Computed values

| compound | case | theory | remark | result |
|---|---|---|---|---|
| Mo(CH2CHCCH2)* on Mo(110) | - | optB88-vdW//rev-vdW-DF2 | the same calculation in rev-vdW-DF2 missed its lab check; a bond is so stretched that an adsorbate may be little more than its pieces; some starts fell apart, so it may be short-lived | formation energy (against Mo(s), CH4(g) and H2(g)) 3.55 eV |
| F_i in a-In-Ga-Zn-O (In:Ga:Zn = 2:2:1) | at a site where it rests at charge -1 as a fluoride ion, with F bonded to In at 2.12 Å, In at 2.18 Å, In at 2.60 Å, Fermi level at the conduction band minimum, against ½F2 | HSE06 (relaxed in HSE06) | a learned potential made the glass; not checked against measurements; one site in one model | formation energy (charge -1) -2.99 eV |
| atomically adsorbed hydrogen on O-covered RuAl(100) (Al-terminated, initial O coverage 20.5 per nm²) | 1.07 nm² cell | RPBE//rev-vdW-DF2 | the same calculation in rev-vdW-DF2 missed its lab check on clean surfaces; the surface itself rearranges; an adsorbed state may be short-lived; the layer has a lower arrangement that the search missed; may include a further rebuilding of the surface | formation energy (against H2(g)) -0.54 eV; change in adsorption energy from the clean surface (positive if weaker) -0.38 eV |
| CNH2 adsorbed on Al-terminated γ-TiAl(110) | - | rev-vdW-DF2 | this method missed its lab check | formation energy (against CH4(g), NH3(g) and H2(g)) 0.94 eV |
| Si-terminated HfSi(210) (lattice constants b < c < a) with adsorbed SiH | - | RPBE//rev-vdW-DF2 | the same calculation in rev-vdW-DF2 missed its lab check | formation energy (against SiH4(g) and H2(g)) 0.16 eV |
| Ti(N(CH3)2)2(NH2)Cp adsorbed on N/Ti-terminated TiN(100) | - | r2SCAN+rVV10//rev-vdW-DF2 | the same calculation in rev-vdW-DF2 missed its lab check; some starts fell apart, so it may be short-lived | formation energy (against Ti(s), CH4(g), NH3(g) and H2(g)) 5.82 eV |
| CH adsorbed on Si-terminated CoSi2(111) precovered with 13.5 Si per nm² | 1.12 nm² cell | optB88-vdW//rev-vdW-DF2 | the same calculation in rev-vdW-DF2 missed its lab check on clean surfaces | formation energy (against CH4(g) and H2(g)) 0.86 eV; change in adsorption energy from the clean surface (positive if weaker) -1.09 eV |
| CH3NH on a NiSi(010) surface terminated by both Ni and Si atoms (indexed with b < a < c) | - | rev-vdW-DF2 | this method missed its lab check | formation energy (against CH4(g), NH3(g) and H2(g)) -0.21 eV |
| N on O's site in amorphous In-Ga-Zn oxide (In:Ga:Zn = 2:1:1) | at an O site originally bonded to Ga at 1.87 Å, In at 2.10 Å, In at 2.25 Å, Fermi level at the conduction band minimum, against ½N2 and ½O2 | HSE06 (relaxed in HSE06) | a learned potential made the glass; not checked against measurements, and a related check on crystals missed; one site in one model | formation energy (charge +1) 5.01 eV; formation energy (charge 0) 4.50 eV; formation energy (charge -1) 3.78 eV |
| CH3C(CH)CH3* on Ru(10-11) | - | RPBE//rev-vdW-DF2 | the same calculation in rev-vdW-DF2 missed its lab check | formation energy (against CH4(g) and H2(g)) 3.51 eV |
| hydrogen interstitial close to the amorphous ZrO2/amorphous Al2O3 interface | 1.7 Å into the amorphous Al2O3 from interface 1, bonded to 1 O at charge +1, bonded to 1 Al at charge -1, Fermi level at the VBM of amorphous ZrO2, against H2 molecules | HISS | one site in one model; the H stays a proton, with its electrons on the stack's own atoms; not checked against measurements | formation energy (charge 0) 1.40 eV |
| interstitial fluorine in amorphous indium gallium oxide (In:Ga = 1:1) | at a site where it rests at charge -1 as a fluoride ion, with F bonded to Ga at 1.94 Å, Ga at 1.97 Å, Fermi level at the conduction band minimum, against ½F2 | r²SCAN | a learned potential made the glass; not checked against measurements; one site in one model | formation energy (charge -1) -3.04 eV |
| an O vacancy near the interface of HfO2/SiO2 on Si(001) | 0.9 Å into the amorphous SiO2 from interface 4, the lower (001) face of Si against SiO2, at a site bonded to 2 Si, Fermi level at the VBM of Si, against O2 molecules | HSE | one site in one model; not checked against measurements | formation energy (charge +1) 6.12 eV; formation energy (charge 0) 5.24 eV |
| interstitial N2 molecule in a-InGaZnO of composition In:Ga:Zn = 1:4:1 | at a site beside a void where it rests at charge 0 as an N2 molecule, with N bonded to no metal, and N bonded to no metal, Fermi level at the conduction band minimum, against N2 gas | HSE06 (relaxed in HSE06) | a learned potential made the glass; not checked against measurements; without dispersion; one site in one model | formation energy (charge 0) 1.56 eV |
| Co(CH3C(CH2)CH3)(tmeda)Cl adsorbed on Al/Co-terminated CoAl(110) | tmeda: tetramethylethylenediamine | optB88-vdW//rev-vdW-DF2 | the same calculation in rev-vdW-DF2 missed its lab check; a bond is so stretched that an adsorbate may be little more than its pieces | formation energy (against Co(s), CH4(g), NH3(g), HCl(g) and H2(g)) 6.72 eV |
| RhH(CO)2* on Rh(111) | - | r2SCAN+rVV10//rev-vdW-DF2 | the same calculation in rev-vdW-DF2 missed its lab check; the slab's lower magnetic state isn't used | formation energy (against Rh(s), CH4(g), H2O(g) and H2(g)) 2.25 eV |
| CH3CH(CH3)N/NiSi2(111) (Si-terminated) | - | r2SCAN+rVV10//rev-vdW-DF2 | the same calculation in rev-vdW-DF2 missed its lab check | formation energy (against CH4(g), NH3(g) and H2(g)) 2.71 eV |
| Hf(NH3)F on the Hf/N-terminated (100) surface of HfN | - | optB88-vdW//rev-vdW-DF2 | the same calculation in rev-vdW-DF2 missed its lab check; the program warned about an electronic state | formation energy (against Hf(s), HF(g), NH3(g) and H2(g)) -2.11 eV |
| oxygen vacancy in amorphous mixed Ga–Zn oxide, metal ratio Ga:Zn = 1:1 | mean over sites, Fermi level at the conduction band minimum, against ½O2 | r²SCAN | a learned potential made the glass; not checked against measurements | formation energy (charge +2) 4.23 eV; formation energy (charge 0) 3.92 eV |
| one F atom replacing one O atom in a-InGaZnO4 | at an O site originally bonded to Ga at 1.85 Å, Ga at 1.86 Å, Zn at 2.11 Å, Fermi level at the conduction band minimum, against ½F2 and ½O2 | HISS | a learned potential made the glass; not checked against measurements; one site in one model | formation energy (charge +1) -0.79 eV |
| F_O in amorphous Ga-Zn oxide (Ga:Zn = 2:1) | at an O site originally bonded to Ga at 1.83 Å, Ga at 1.94 Å, Zn at 2.09 Å, Fermi level at the conduction band minimum, against ½F2 and ½O2 | DD-PBE0 | a learned potential made the glass; not checked against measurements; one site in one model | formation energy (charge +1) 0.19 eV; formation energy (charge -1) 0.26 eV |
| O_i in a-In-Ga-Zn-O (In:Ga:Zn = 2:1:2) | at a site where it rests at charge 0 as a peroxide ion, with O bonded to Ga at 1.98 Å, In at 2.24 Å, and O bonded to Zn at 1.95 Å, Zn at 1.99 Å, Fermi level at the conduction band minimum, against ½O2 | HSE | a learned potential made the glass; not checked against measurements, and a related check on crystals missed; a single hole may be bound too weakly; one site in one model; a lower form of another sort isn't counted | formation energy (charge -1) 0.64 eV |
| CHCHCCH adsorbed on the Si-terminated (10-11) surface of hexagonal MoSi2 | - | rev-vdW-DF2 | this method missed its lab check | formation energy (against CH4(g) and H2(g)) 3.88 eV |
| near-interface hydrogen interstitial in SiO2/Si(001) model 3 | 5.6 Å into the amorphous SiO2 from interface 1, bonded to 1 O at charge +1, bonded to 1 Si at charge -1, Fermi level at the VBM of Si, against H2 molecules | r²SCAN | one site in one model; its depth differs with its charge; not checked against measurements | formation energy (charge -1) 2.43 eV |